{"formula": "RuBr3", "sg": "P63/mcm, No. 193", "xc": "rev-vdW-DF2", "remark": "has imaginary modes; open d shells are described poorly without a U", "shortest bromine-ruthenium distance [Å]": 2.505, "minimum Ru-Ru distance [Å]": 2.911}